pristine Rh(111), ordered monolayer of the amine C10H6F17N (R-NH2 → RNH2*, R = 1H,1H,2H,2H-perfluorodecyl), molecular coverage 2.3 nm⁻², 1 per periodic cell; rev-vdW-DF2 (remark: this kind of calculation missed its lab check); monolayer thickness (top atom of the uncoated surface to top atom of the molecules, excluding H): 10.1 angstrom
bare m-HfO2(001) surface, ordered monolayer of the thiol C6H5F9S (R-SH → RS* + H*, R = 1H,1H,2H,2H-perfluorohexyl, H* on a surface anion), molecular coverage 2.53 nm⁻², 2 per periodic cell; rev-vdW-DF2 (remark: this kind of calculation missed its lab check); monolayer thickness (top atom of the uncoated surface to top atom of the molecules, excluding H): 6.8 angstrom
bare β-Ga2O3(010), ordered monolayer of the alcohol C4H10O (R-OH → RO* + H*, R = butyl, H* on a surface anion), molecular coverage 2.91 nm⁻², 2 per periodic cell; rev-vdW-DF2 (remark: this kind of calculation missed its lab check); monolayer thickness (top atom of the uncoated surface to top atom of the molecules, excluding H): 3.9 angstrom
pristine Re(0001), ordered monolayer of the carboxylic acid C11H5F17O2 (R-COOH → RCOO* + ½ H2, R = 1H,1H,2H,2H-perfluorodecyl), molecular coverage 3.81 nm⁻², 1 per periodic cell; rev-vdW-DF2 (remark: this kind of calculation missed its lab check); monolayer thickness (top atom of the uncoated surface to top atom of the molecules, excluding H): 15.3 angstrom
bare MgO(100), ordered monolayer of the alcohol C4H10O (R-OH → RO* + H*, R = butyl, H* on a surface anion), 3.25 molecules per nm², 2 per cell; rev-vdW-DF2 (remark: this kind of calculation missed its lab check; protons moved, so the layer isn't quite the equation's product); monolayer thickness (top atom of the uncoated surface to top atom of the molecules, excluding H): 4.3 angstrom
bare tetragonal SrTiO3(001), TiO2-ended, ordered monolayer of the carboxylic acid C13H26O2 (R-COOH → RCOO* + H*, R = dodecyl, H* on a surface anion), molecular coverage 3.3 nm⁻², 1 per periodic cell; rev-vdW-DF2 (remark: this kind of calculation missed its lab check); monolayer thickness (top atom of the uncoated surface to top atom of the molecules, excluding H): 11.3 angstrom
pristine Ru(0001), ordered monolayer of the sulfonic acid C10H5F17O3S (R-SO3H → RSO3* + ½ H2, R = 1H,1H,2H,2H-perfluorodecyl), molecular coverage 3.17 nm⁻², 2 per periodic cell; rev-vdW-DF2 (remark: this kind of calculation missed its lab check); monolayer thickness (top atom of the uncoated surface to top atom of the molecules, excluding H): 14.4 angstrom
bare rutile SnO2(110), ordered monolayer of the phosphonic acid C8H19O3P (R-PO(OH)2 → RPO3H* + H*, R = octyl, H* on a surface anion), molecular coverage 2.33 nm⁻², 1 per periodic cell; rev-vdW-DF2 (remark: this kind of calculation missed its lab check; sensitive to the slab's thickness; protons moved, so the layer isn't quite the equation's product); monolayer thickness (top atom of the uncoated surface to top atom of the molecules, excluding H): 6.1 angstrom
bare Ir(111), ordered monolayer of the carboxylic acid C13H10O2 (R-COOH → RCOO* + ½ H2, R = biphenyl-4-yl), 3.93 molecules per nm², 2 per cell; rev-vdW-DF2 (remark: this kind of calculation missed its lab check); monolayer thickness (top atom of the uncoated surface to top atom of the molecules, excluding H): 11.2 angstrom
bare WC(0001), ending in W, ordered monolayer of the thiol C18H38S (R-SH → RS* + ½ H2, R = octadecyl), molecular coverage 3.9 nm⁻², 2 per periodic cell; rev-vdW-DF2 (remark: this kind of calculation missed its lab check); monolayer thickness (top atom of the uncoated surface to top atom of the molecules, excluding H): 17.3 angstrom
bare AlN(10-10), ordered monolayer of the carboxylic acid C7HF5O2 (R-COOH → RCOO* + H*, R = pentafluorophenyl, H* on a surface anion), 4.32 molecules per nm², 2 per cell; rev-vdW-DF2 (remark: this kind of calculation missed its lab check); monolayer thickness (top atom of the uncoated surface to top atom of the molecules, excluding H): 7.8 angstrom
pristine W(110), ordered monolayer of the phosphonic acid C6H2F5O3P (R-PO(OH)2 → RPO3H* + ½ H2, R = pentafluorophenyl), molecular coverage 4.04 nm⁻², 2 per periodic cell; rev-vdW-DF2 (remark: this kind of calculation missed its lab check); monolayer thickness (top atom of the uncoated surface to top atom of the molecules, excluding H): 8.7 angstrom
pristine (100) face of TiC, ordered monolayer of the thiol C8H18S (R-SH → RS* + ½ H2, R = octyl), molecular coverage 3.57 nm⁻², 1 per periodic cell; rev-vdW-DF2 (remark: this kind of calculation missed its lab check); monolayer thickness (top atom of the uncoated surface to top atom of the molecules, excluding H): 7.8 angstrom